{"compound": "stannite-type CZTSe", "system": "Cu-site Rh, 10% Rh", "method": "r²SCAN", "total spin magnetic moment of the cell [Bohr magnetons]": 2.074, "maximum site-projected spin moment [Bohr magnetons]": 1.214}
{"compound": "monoclinic Ga5In3N8", "space_group": "Pm, no. 6", "system": "neutral native N interstitial, 32-atom cell", "method": "r²SCAN+D3(BJ)-ATM", "total spin magnetic moment of the cell [Bohr magnetons]": 1, "maximum site-projected spin moment [Bohr magnetons]": 0.257}
{"compound": "Cd2Zn2SSe3", "space_group": "P3m1", "system": "As substituting for Se (next to 4 Zn), 1 in 12", "method": "r²SCAN+D3(BJ)", "remark": "doubtful: the moment doesn't fit the electron count, so bands are partly filled on this k-mesh", "total spin magnetic moment of the cell [Bohr magnetons]": 0.555, "maximum site-projected spin moment [Bohr magnetons]": 0.145}
{"compound": "Mg2VO3", "space_group": "Immm", "system": "neutral O vacancy (site 2 of 2), 48-atom cell", "method": "GGA-PBEsol", "total spin magnetic moment of the cell [Bohr magnetons]": 0.000, "maximum site-projected spin moment [Bohr magnetons]": 2.058}
{"compound": "Cs2MgPb", "space_group": "Cmcm", "system": "neutral Cs vacancy, 32-atom cell", "method": "MS1", "total spin magnetic moment of the cell [Bohr magnetons]": 0.995, "maximum site-projected spin moment [Bohr magnetons]": 0.048}
{"compound": "monoclinic Ca2MnO6Sb", "space_group": "C2/m, no. 12", "system": "neutral Sb vacancy, 40-atom cell", "method": "GGA-PBEsol", "remark": "not the ground state", "total spin magnetic moment of the cell [Bohr magnetons]": 11, "maximum site-projected spin moment [Bohr magnetons]": 2.382}
{"compound": "rhombohedral Al6C3N2", "space_group": "R-3m, no. 166", "system": "Al-site Bi (next to 3 C), 1 in 18", "method": "GGA-PBEsol", "total spin magnetic moment of the cell [Bohr magnetons]": 0.051, "maximum site-projected spin moment [Bohr magnetons]": 0.002}
{"compound": "monoclinic CdHg2SSe2", "space_group": "Cm, no. 8", "system": "S-site As, 1 in 6", "method": "HISS", "remark": "doubtful", "total spin magnetic moment of the cell [Bohr magnetons]": 1}